Task: estimate the transition-state theory on r2SCAN+rVV10 result for the reaction H* + H* → H2(g) (recombinative desorption) at the two atoms of one dimer (Si-H and Ge-H) on otherwise unpassivated Si(001)-(2×1) (2.36 nm² cell) (remark: this method missed its lab check on barriers; a higher saddle may lie on the way; other bonds change too; the surface rearranged as it relaxed).
Answer: decadic logarithm of the kinetic constant for passing over the barrier, k in s⁻¹, at 400 °C -1.2, decadic logarithm of the kinetic constant for passing over the barrier, k in s⁻¹, at 600 °C 2.2, decadic logarithm of the kinetic constant for passing over the barrier, k in s⁻¹, at 800 °C 4.3 and decadic logarithm of the kinetic constant for passing over the barrier, k in s⁻¹, at 1000 °C 5.8

Task: estimate the transition-state theory on r2SCAN+rVV10 result for the reaction OH* + MeSO3H → O3SMe* + H2O (surface group's replacement) on α-cristobalite SiO2(101) with 4.9 single silanols per nm² (1.63 nm² cell) (remark: not checked against measurements).
Answer: log10(k/s⁻¹) from the adsorbed state at 400 °C 5.2

Task: estimate the transition-state theory on rev-vdW-DF2//r2SCAN+rVV10 result for the etch step (*Si)2(*SiH)SiH + HF(g) + HF(g) → (*Si)2(*SiH)SiF + HF(g) + H2(g) (HF replacing H, with a second HF as the proton's relay) on (2×1)-reconstructed Si(100) carrying one H on every dimer atom (1.18 nm² cell) (remark: r2SCAN+rVV10 missed its lab check on barriers).
Answer: log10(k/s⁻¹) from the adsorbed state at 25 °C -4.0, log10(k/s⁻¹) from the adsorbed state at 250 °C 2.6 and log10(k/s⁻¹) from the adsorbed state at 600 °C 6.1

Q: What does transition-state theory on rev-vdW-DF2//r2SCAN+rVV10 give for the etch step (*Ge)2GeCl2 → the surface without it + GeCl2(g) (GeCl2 leaving; once the site has reacted with 1 HCl) on (2×1)-reconstructed Ge(100) carrying one Cl on every dimer atom (1.28 nm² cell) (remark: r2SCAN+rVV10 missed its lab check on barriers; a lower path may exist; includes the strain of a crowded layer; the products lie above the transition state)?
A: The decimal logarithm of the rate constant for surmounting the barrier (s⁻¹) at T = 25 °C is 2.0, the decimal logarithm of the rate constant for surmounting the barrier (s⁻¹) at T = 250 °C is 7.4 and the decimal logarithm of the rate constant for surmounting the barrier (s⁻¹) at T = 600 °C is 10.3.

Q: What does transition-state theory on rev-vdW-DF2//r2SCAN+rVV10 give for the reaction MoCl5 → MoCl4* + Cl* (dissociative adsorption) on bare monoclinic HfO2(-111) (1.31 nm² cell) (remark: r2SCAN+rVV10 missed its lab check on barriers)?
A: The log10(k/s⁻¹) from the adsorbed state at 100 °C is 8.1, the log10(k/s⁻¹) from the adsorbed state at 200 °C is 9.0, the log10(k/s⁻¹) from the adsorbed state at 300 °C is 9.6 and the log10(k/s⁻¹) from the adsorbed state at 400 °C is 10.0.

Q: What does transition-state theory on RPBE//r2SCAN+rVV10 give for the reaction Hf(NEtMe)4 → Hf(NEtMe)3* + NEtMe* (dissociative adsorption) on bare β-Si3N4(0001) surface (1.50 nm² cell) (remark: r2SCAN+rVV10 missed its lab check on barriers)?
A: The log10(k/s⁻¹) from the adsorbed state at 100 °C is -2.4, the log10(k/s⁻¹) from the adsorbed state at 200 °C is 0.9, the log10(k/s⁻¹) from the adsorbed state at 300 °C is 3.0 and the log10(k/s⁻¹) from the adsorbed state at 400 °C is 4.5.